We ran rev-vdW-DF2 on SiH₂Br* → SiHBr* + H* on Mo(110) and found that its d(Si–H) at the transition state for the bond being cleaved is 1.85 Å, its ν_imag of the transition state (magnitude, slab frozen) is 393 cm-1, its total net Bader charge of the adsorbed species in the TS geometry is -0.63 e and its ΔZPE‡ (forward) is -0.08 eV.